| Compound | System | Theory | Remark | FS segregation energy with the solute staying at the site exposed by cleavage, substitutional site in bulk Ir as zero (negative = bound) [eV] |
|---|---|---|---|---|
| silicon impurity at the CSL Σ9 (114)[11̄0] symmetric tilt boundary in fcc iridium | one solute per 1.25 nm² of boundary area | DFT-r2SCAN | not checked against measurements; the parted cell's thin grains changed as it relaxed | -1.24 |